DFT results

Cd<sub>4</sub>MgO<sub>5</sub> (No. 82)
functional: PBEsol0+SOC
C33: 135.1 GPa
C44: 41.90 GPa
Poisson's ratio ν<sub>H</sub> in the Hill approximation: 0.403
isotropic aggregate V<sub>P</sub>: 4.941 km/s
transverse wave speed c<sub>T</sub> in a polycrystalline solid: 1.989 km/s
θ<sub>D</sub> from elastic constants: 273.1 K

CdCaSi (No. 194)
functional: HSE06
C33: 52.26 GPa
C44: 34.27 GPa
Poisson's ratio ν<sub>H</sub> in the Hill approximation: 0.212
isotropic aggregate V<sub>P</sub>: 4.799 km/s
transverse wave speed c<sub>T</sub> in a polycrystalline solid: 2.901 km/s
θ<sub>D</sub> from elastic constants: 332.2 K

CuPdV<sub>2</sub>S<sub>4</sub> (No. 164)
functional: PBEsol
C33: 468.4 GPa
C44: 25.12 GPa
Poisson's ratio ν<sub>H</sub> in the Hill approximation: 0.309
isotropic aggregate V<sub>P</sub>: 5.955 km/s
transverse wave speed c<sub>T</sub> in a polycrystalline solid: 3.132 km/s
θ<sub>D</sub> from elastic constants: 420.7 K

SrTi2C2 (I4/mmm)
functional: PBEsol
C33: 136.5 GPa
C44: 2.02 GPa
Poisson's ratio ν<sub>H</sub> in the Hill approximation: 0.358